Calculated properties

We ran r2SCAN+rVV10 on the reaction O-H* + AlMe2Cl → O-AlMeCl* + CH4 (first ligand exchange) on hexagonal La$_2$O$_3$(0001) hydroxylated to 10.0 OH/nm² (1.20 nm² slab cell) and found that its Al-O bond length of the newly formed bond in the product is 1.75 angstrom.
When B in place of one Ta atom 1.2 Å below the Si-terminated TaSi2(10-12) surface (B relaxes off the site) is calculated with BEEF-vdW on rescaled rev-vdW-DF2 geometries (remark: the same calculation in rev-vdW-DF2 missed its lab check on pure metals; metastable, as the impurity lies over 1 eV lower away from the site; reference state: metastable, as the impurity lies lower away from the site), the segregation energy ΔE$_{seg}$ referenced to a like site 4.2 Å beneath the surface (negative values favour this site) is -1.40 eV.
We ran scalar-relativistic r2SCAN on the isolated neutral Na–W diatomic system (most stable electronic state found) and found that its energy difference ΔE between the second-lowest and lowest electronic configurations found at a separation of 1.5 Å is 0.10 eV, its energy difference ΔE between the second-lowest and lowest electronic configurations found at a separation of 1.6 Å is 0.24 eV, its energy difference ΔE between the second-lowest and lowest electronic configurations found at a separation of 1.8 Å is 0.90 eV, its energy difference ΔE between the second-lowest and lowest electronic configurations found at a separation of 2.4 Å is 0.96 eV and its energy difference ΔE between the second-lowest and lowest electronic configurations found at a separation of 2.6 Å is 0.89 eV.
When Ir [Fm$\bar{3}$m] (under uniaxial compression along [110], all other stress components relaxed) is calculated with r2SCAN meta-GGA, the ε$_{trans}$ along [001] at ε$_{axial}$ = −0.8% is 0.3 %, the ε$_{trans}$ along [001] at ε$_{axial}$ = −2% is 0.7 %, the ε$_{trans}$ along [001] at ε$_{axial}$ = −4% is 1.4 %, the ε$_{trans}$ along [001] at ε$_{axial}$ = −6% is 2.2 %, the ε$_{trans}$ along [001] at ε$_{axial}$ = −8% is 3.1 % and the ε$_{trans}$ along [001] at ε$_{axial}$ = −10% is 4.2 %.
When O$_2$ adsorbed on Si-terminated MnP-type RhSi(011) (axes b < a < c) is calculated with optB88-vdW//rev-vdW-DF2 (remark: the same calculation in rev-vdW-DF2 missed its lab check), the adsorption energy (negative values indicate binding) is -2.38 eV and the reaction energy of formation from gaseous H$_2$O and gaseous H$_2$ is 2.38 eV.
We ran r2SCAN meta-GGA on N at the Σ3 (112)[1-10] symmetric tilt grain boundary in bcc W (one solute atom per 0.74 nm²) (remark: only its sign was checked against measurements) and found that its free-surface minus interface segregation energy per solute atom (Rice-Wang, negative = embrittling), with the most stable site on either fracture surface is -1.21 eV and its W$_{sep}$(segregated) − W$_{sep}$(clean), solute at the lowest-energy site on either fracture surface is -0.26 J/m².
We ran transition-state theory on HSE06-D3(BJ)//r2SCAN+rVV10 on the reaction PH3(g) → PH2* + H* (dissociative adsorption; PH2 goes to the Si atom and H to the Sb atom) at the two atoms of one dimer (bare Si and bare Sb) on clean Si(001)-(2×1) (2.36 nm² slab cell) (remark: r2SCAN+rVV10 missed its lab check on barriers; its electronic state is in doubt) and found that its log10 of the gas-surface reaction rate in s⁻¹ per free site at a reactant gas pressure of 1 Torr and 400 °C is 0.8, its log10 of the gas-surface reaction rate in s⁻¹ per free site at a reactant gas pressure of 1 Torr and 600 °C is 1.3, its log10 of the gas-surface reaction rate in s⁻¹ per free site at a reactant gas pressure of 1 Torr and 800 °C is 1.6 and its log10 of the gas-surface reaction rate in s⁻¹ per free site at a reactant gas pressure of 1 Torr and 1000 °C is 1.8.
We ran scalar-relativistic r2SCAN on an isolated pair of neutral Sc and Pb atoms (lowest electronic state found, classical scattering by the repulsive part of the potential, by centre-of-mass energy) (remark: not checked against measurements) and found that its cross section for momentum transfer at an energy of 100 eV is 5.00 Å², its cross section for momentum transfer at an energy of 300 eV is 3.03 Å², its cross section for momentum transfer at an energy of 1000 eV is 1.63 Å² and its cross section for momentum transfer at an energy of 3000 eV is 0.855 Å².
We ran RPBE on Ni vacancy in Al3Ni [Pnma] (remark: the same calculation in r2SCAN missed its lab check on diffusion in compounds; a lower path may exist) and found that its migration barrier along the a axis is 2.38 eV, its total activation enthalpy of diffusion along [100], ΔH$_f$ + ΔH$_m$, at stoichiometry and 300 °C is 3.36 eV, its migration barrier along c is 2.38 eV and its activation energy for diffusion along c (formation + migration), stoichiometric crystal at 300 °C is 3.36 eV.
When gaseous Si(iPr)F2 (name: difluoro(isopropyl)silicon) is calculated with ωB97X-D3(BJ), the Hirshfeld atomic charge of Si is 0.41 e, the Hirshfeld partial charge of the i-Pr group is -0.01 e, the charge on each fluorine atom by Hirshfeld partitioning is -0.20 e, the spin population (Hirshfeld) of the silicon atom is 0.73, the Hirshfeld spin population on the isopropyl ligand is 0.15 and the Hirshfeld spin population ρ$_{spin}$ of each F is 0.06.
When an unsupported 6-cation-layer (001) slab cleaved from ferroelectric o-ZrO$_2$ (Pca21) (polar axis ∥ c, 1 × (O → N at the P+ surface, O → F at the P− surface)/27 Å²) is calculated with r2SCAN on r2SCAN+rVV10 geometries (remark: not checked against measurements; rough, as the bare film leaves this phase), the energy change from the bare film (per pair of charges put on the faces, taking up HF and NH3 and giving off H2O, negative if favorable) is 1.965 eV.
When the gas-phase reaction Ag(Me-amd) → Ag + Me-amd (Me-amd: N,N'-dimethylacetamidinato) is calculated with a collision-limit estimate on CCSD(T)//PBE0-D3(BJ) (remark: not checked against measurements; the program warned about an electronic state), the upper-bound log10 k(p→∞) at 200 °C, with k in s⁻¹ is -7.2, the upper-bound log10 k(p→∞) at 300 °C, with k in s⁻¹ is -3.1 and the upper-bound log10 k(p→∞) at 400 °C, with k in s⁻¹ is -0.2.
We ran transition-state theory on optB88-vdW//r2SCAN+rVV10 on the reaction Hf(NMe2)4 → Hf(NMe2)3* + NMe2* (Hf(NMe2)4 = tetrakis(dimethylamido)hafnium) at a full inhibitor layer of acetylacetone (enol) (bound by Hacac → C5H7O2* + ½ H2; 3.3 per nm²), less one molecule per cell, on bare Mo(110) (1.54 nm² cell, gas at 10 Pa) (remark: not checked against measurements; an unconfirmed saddle; the product can fall back, so it assumes a further step that takes 1 s; with estimated vibrations) and found that its log10 of the net turnover frequency in s⁻¹ at 150 °C, neglecting competing reactions is -11.1, its log10 of the net turnover frequency in s⁻¹ at 250 °C, neglecting competing reactions is -10.2 and its log10 of the net turnover frequency in s⁻¹ at 350 °C, neglecting competing reactions is -10.8.
We ran HSE06 hybrid DFT on the N vacancy neighboring C substituting for N in wurtzite AlN (charge +3, spin 1/2, about Cs symmetry, nucleus: C with 4 Al at 1.89 to 2.08 Å, part of the defect and with the most spin) and found that its carbon-13 contact hyperfine coupling is 24.5 MHz, its anisotropic ¹³C HFC A$_{aniso}$ (A∥ = A$_{iso}$ + 2A_aniso) is 55.5 MHz, its local spin population from Voronoi analysis is 0.640 electrons, its s-projected spin magnetization within the atom's PAW sphere is 0.015 electrons and its atomic p spin population ρ$_p$ (PAW sphere) is 0.324 electrons.
We ran B2GP-PLYP-D3(BJ)//ωB97X-D3(BJ) on the reaction IrH$_3$(g) → IrH$_2$(g) + H(g) (remark: not checked against measurements) and found that its BDE(0 K) is 3.13 eV.
We ran r2SCAN meta-GGA on fcc Cu symmetric tilt Σ5 (310)/[001] GB with Hf solute (solute concentration at the boundary of 1 atom/0.81 nm²) (remark: only its sign was checked against measurements) and found that its free-surface minus interface segregation energy per solute atom (Rice-Wang, negative = embrittling), with the most stable site on either fracture surface is 1.23 eV and its W$_{sep}$(segregated) − W$_{sep}$(clean), solute at the lowest-energy site on either fracture surface is 0.24 J/m².